Simulation summary

At the HSE level, NaBC4N4 (No. 227) shows a formation energy from the elements of 0.0 eV per atom.
At the r²SCAN level, Er2CuSb4 (erbium copper antimonide) (No. 115) shows a formation energy from the elements of -0.7 eV per atom.
According to r2SCAN+rVV10, Li2Tl2SnTe4 (lithium thallium tin telluride) (No. 42) has a formation energy from the elements of -0.6 eV per atom.
At the r²SCAN level, Hf4NiRh intermetallic (No. 216) shows a formation energy from the elements of -0.5 eV per atom.
According to r²SCAN, Mg8InSb7F40 (No. 1) has a formation energy from the elements of -3.0 eV per atom.
According to r²SCAN, Ti2Ta2In (I4/mmm) has a formation energy from the elements of -0.2 eV per atom.
According to r²SCAN, Ti3CoN (titanium cobalt nitride) (No. 63) has a formation energy from the elements of -1.0 eV per atom.
Experiment gives W5Si3 (I4/mcm) a formation enthalpy of -170 kJ/mol. At the DFT-LDA level, W5Si3 (tungsten silicide) (No. 140) shows a formation energy from the elements of -0.2 eV per atom.
At the r²SCAN level, HfTi3C2 (hafnium titanium carbide) (No. 166) shows a formation energy from the elements of -0.7 eV per atom.
According to r2SCAN+rVV10, Mg3CdSe4 (magnesium cadmium selenide) (No. 215) has a formation energy from the elements of -1.3 eV per atom.
In the lab, Mg2SiO4 (Pnma) shows a formation enthalpy of -2179.4 kJ/mol (298 K). According to r²SCAN, Mg2SiO4 (No. 148) (no spin) has a formation energy from the elements of -3.0 eV per atom.
In experiments on Mg3(PO4)2 (P21/c), the formation enthalpy is -3780.7 kJ/mol (farringtonite, 298 K). At the HSE level, farringtonite (Mg3(PO4)2) shows a formation energy from the elements of -2.8 eV per atom.
According to r2SCAN+rVV10, Er2Mg3Ru (P4/mmm) has a formation energy from the elements of -0.3 eV per atom.
According to r2SCAN+rVV10, PbCu2SiS4 (P3221) has a formation energy from the elements of -0.6 eV per atom.
At the r2SCAN+U level, Li4Ni3Ti3Sb2O16 (No. 8) shows a formation energy from the elements of -2.3 eV per atom.
According to r²SCAN, HTT La2NiO4 (no spin) has a formation energy from the elements of -2.9 eV per atom.